When YNi2Ge2 (I4/mmm) is calculated with DFT-r2SCAN, the imaginary dielectric function ε_2 (interband only) at 3 eV is 9.7 and the imaginary dielectric function ε_2 (interband only) at 5 eV is 9.9.
When Pa4PuO10 (R-3m) is calculated with DFT-r2SCAN, the formation energy from the elements is -3.85 eV atom⁻¹.